Calculated properties

* RhCaSb2 (R3m), Cd_Sb center (site 2 of 2), 1 in every 16 substituted: DFT-PBEsol lattice parameter a 4.263 Å, lattice parameter c 18.27 Å, average distance from the dopant site to its 3 nearest neighbors 2.787 Å, volumetric strain based on volume per atom -0.115 %
* Pt2ScY (Fm-3m), Hf_Sc center, 1 in every 8 substituted: DFT-r2SCAN DOS within ~0.4 eV of EF 0.563 states/eV per atom
* Nb3WMo2Co7 (R3m), V substituting for Mo (8-fold site), 1 in 8: DFT-PBEsol (remark: doubtful: the average over energy may be far from the value at the Fermi level itself, and can even change the other way) DOS within ~0.4 eV of EF 1.251 states/eV per atom
* PtZrHfTe6 (P3m1): optB88-vdW DOS within ~0.4 eV of EF 0.266 states/eV per atom
* Na2YScSe4 (P2/m), neutral Sc vacancy, 32-atom cell: DFT-HSE06 (remark: doubtful) net spin magnetic moment per cell 2.999 Bohr magnetons
* InCuNi2 (I-4m2), Vac_Ni^{0} center (site 2 of 2), supercell size: 32 atoms: DFT-HSE06 DOS within ~0.4 eV of EF 0.375 states/eV per atom
* LiLa3Ti4O12 (Cm), neutral O vacancy (site 8 of 8), 40-atom cell, from the pure elements: r2SCAN+rVV10 defect formation energy 6.78 eV
* Fe6AlGe (P4/mmm), Zn substituting for Ge, 1 in 4: PBEsol+DMFT long-time d-shell moment in the paramagnet (maximum over sites) 1.740 Bohr magnetons, largest instantaneous d-shell magnetic moment 2.295 Bohr magnetons
* Cu2MgBa (P63/mmc), Mn_Cu center, 1 in every 16 substituted: optB86b-vdW DOS within ~0.4 eV of EF 0.600 states/eV per atom, spin polarization near EF -12.14 %, maximum atom-resolved spin moment 3.684 Bohr magnetons
* AgY4La (P4/mmm): MACE-MPA-0 (machine-learned potential) C44 28.10 GPa, Hill-averaged Poisson ratio 0.283, polycrystalline longitudinal sound velocity 3.533 km s⁻¹, transverse acoustic velocity vT in polycrystalline form 1.942 km s⁻¹, Debye temperature from elastic constants 205.8 K
* MoWSiGe3 (Cm): DFT-r2SCAN V/N 14.6 Å^3/atom
* Mo4Ta3 (R-3m): r2SCAN+SOC (remark: doubtful: it includes the strain energy of another functional's geometry) E_f -0.20 eV/atom